First-principles data

orthorhombic PtSi (Pnma), (100) surface, 5.6 Å film; optB88-vdW; density of states within about 0.2 eV of the Fermi level 0.548 states/eV per atom
hcp Cu; DFT (r2SCAN); density of states within about 0.2 eV of the Fermi level 0.308 states/eV per atom; mean Fermi velocity 10.11 10⁵ m/s
NbV2Si6 (C222), (001) surface, 12.8 Å film; DFT-PBEsol; density of states within about 0.2 eV of the Fermi level 0.654 states/eV per atom
B19 MoIr (Pmma), (100) surface, 11.1 Å film; DFT-PBEsol; density of states within about 0.2 eV of the Fermi level 0.870 states/eV per atom
(0001) α-Ti surface (P6$_3$/mmc), 13.9 Å thin film; DFT (LDA); density of states within about 0.2 eV of the Fermi level 1.536 states/eV per atom
VReSi4, (100) film, about 8 Å thick ({001} on the underlying tetragonal axes), with Ga for the outermost Si; vdW-DF-cx; density of states within about 0.2 eV of the Fermi level 0.748 states/eV per atom
(010) Pt$_2$GeSi surface (P2$_1$/m), 5.5 Å thin film; DFT-PBEsol; density of states within about 0.2 eV of the Fermi level 0.450 states/eV per atom
(110) TiNbRu$_2$ surface (P4/mmm), 4.3 Å thin film; RPBE; density of states within about 0.2 eV of the Fermi level 0.828 states/eV per atom